| compound | symmetry | system | functional | remark | result |
|---|---|---|---|---|---|
| tetragonal ZrPd₁₄Bi | P4/mmm, tetragonal | neutral Nᵢ, pure-element reservoirs, 32-atom supercell | DFT (LDA) | doubtful: it includes the strain energy of another functional's geometry | E_form 0.76 eV |
| Ta2MoN3 | P-6m2 | - | DFT-PBEsol | - | compression modulus 364 GPa |